{"compound": "Mg2ZnGeO4", "space_group": "#12", "method": "r2SCAN", "electron effective mass [m_0]": 0.80}
{"compound": "HfGeO4", "space_group": "Pmmn", "method": "LAK", "electron effective mass [m_0]": 0.33}
{"compound": "Mg4MnCd3S4Te4", "space_group": "#8", "system": "under uniaxial strain of +1.5% in the [010] direction", "method": "r2SCAN", "electron effective mass [m_0]": 0.22}
{"compound": "MgHgZn3S5", "space_group": "#44", "system": "with the lattice vectors of MgHgZn3Se5", "method": "WC", "electron effective mass [m_0]": 0.13}
{"compound": "ZnO (zinc oxide)", "space_group": "#156", "system": "under uniaxial strain of +2.4% in the [11-20] direction", "observed": "unstrained ZnO (phase not stated): electron mass 0.24 m_e (single crystal, bare mass, magnetic field perpendicular to c, cyclotron resonance)", "method": "r2SCAN", "electron effective mass [m_0]": 0.18}
{"compound": "AlB4N5", "space_group": "I-4m2", "system": "-1.5% biaxial strain in the (100) plane", "method": "LDA", "electron effective mass [m_0]": 0.51}
{"compound": "C18H12N4", "space_group": "P-1", "system": "at 2 GPa", "method": "HSE06+D3(BJ)", "electron effective mass [m_0]": 0.79}
{"compound": "C8H6O4S2W", "space_group": "P-1", "method": "r2SCAN+D3(BJ)", "electron effective mass [m_0]": 3.22}